Al<sub>2</sub>Ga<sub>2</sub>NiY (#63) was studied in r²SCAN, where its CIELAB lightness equals 80, its CIELAB a* equals 2, its CIELAB b* equals -2 and its CIELAB chroma equals 2.
Within r²SCAN, LaSr<sub>2</sub>Si<sub>6</sub> (#191) is found to have a CIELAB lightness of 80, a CIELAB a* of 4, a CIELAB b* of 20 and a CIELAB chroma of 20.
Within r²SCAN, Pt<sub>9</sub>TaMg<sub>2</sub> (#123) is found to have a CIELAB lightness of 84, a CIELAB a* of -3, a CIELAB b* of 0.00 and a CIELAB chroma of 3.
BiIn<sub>3</sub>Pt<sub>4</sub>Ba<sub>2</sub> (#115) was studied in r²SCAN, where its CIELAB lightness equals 82, its CIELAB a* equals 1, its CIELAB b* equals 15 and its CIELAB chroma equals 15.
Within r²SCAN, Pd<sub>4</sub>Mg<sub>2</sub>La<sub>3</sub> (#12) is found to have a CIELAB lightness of 77, a CIELAB a* of 3, a CIELAB b* of 11 and a CIELAB chroma of 12.
BiAg<sub>4</sub>Mg (#216) was studied in r²SCAN, where its CIELAB lightness equals 84, its CIELAB a* equals -2, its CIELAB b* equals 6 and its CIELAB chroma equals 6.
Within r²SCAN, AlZn<sub>2</sub>Pt<sub>3</sub> (#164) is found to have a CIELAB lightness of 78, a CIELAB a* of 5, a CIELAB b* of 16 and a CIELAB chroma of 16.
Sn<sub>2</sub>PdRhBa (#119) was studied in r²SCAN, where its CIELAB lightness equals 70, its CIELAB a* equals -3, its CIELAB b* equals 0.00 and its CIELAB chroma equals 3.
Within r²SCAN, GaAgCa (#62) is found to have a CIELAB lightness of 83, a CIELAB a* of -3, a CIELAB b* of -1 and a CIELAB chroma of 3.
Within r²SCAN, V<sub>3</sub>Ta<sub>3</sub>C (#227) is found to have a CIELAB lightness of 81, a CIELAB a* of -1, a CIELAB b* of 4 and a CIELAB chroma of 4.
Within r²SCAN, Hf3Zr3CuSb2 (P-62m) is found to have a CIELAB lightness of 76, a CIELAB a* of -5, a CIELAB b* of 4 and a CIELAB chroma of 6.
Within r²SCAN, Cr<sub>2</sub>WB<sub>4</sub> (#71) is found to have a CIELAB lightness of 80, a CIELAB a* of 1, a CIELAB b* of 7 and a CIELAB chroma of 7.